PET-MAD-S 1.6 (machine-learned potential) predicts that trigonal HgZnSe₂ (P3m1) (under 0.5 GPa pressure) has a volume per atom of 25.9 Å³/atom. As measured, MnAl (τ, P4/mmm) has an ordered moment of 1.94 μB (for Mn). DFT-r2SCAN predicts that cubic manganese aluminum (Pm3̄m) has a near-Fermi-level density of states (DOS, window half-width ≈ 0.2 eV) of 0.506 states/eV per atom, a Fermi-surface average of vF of 5.509 10⁵ m/s, a spin polarisation of the electronic states near the Fermi level of -42.43 % and a largest single-site spin moment (m_max) of 3.362 Bohr magnetons. DFT-r2SCAN gives In2PSb (R3m) (on the lattice of In2PAs) a calculated bandgap of 0.00 eV. DFT-PBE predicts that tetragonal Ba₂ZrTiO₆ (P4mm) ((110) in-plane biaxial strain of -1.5%) has an energy difference ΔE with respect to the unstrained lattice of 6.563 meV per atom and an average in-plane stress (tensile positive) of -4.932 GPa. PET-OMAD-S (machine-learned potential) gives monoclinic Cd₂SSe (C2) an energy relative to the ordered I212121 structure of 0.486 meV per atom. TPSS predicts that hexagonal cadmium sulfide (P6̄m2) (remark: doubtful: it includes the strain energy of another functional's geometry) has an energy relative to zinc blende of 257.1 meV per atom. DFT-PBE gives cubic germanium nitride (I4̄3d) ((110) in-plane biaxial strain of -2.25%) a volume per atom of 11.2 Å³/atom. DFT-PBEsol predicts that HfNbN2 (Imma) has a volume per atom of 10.9 Å³/atom.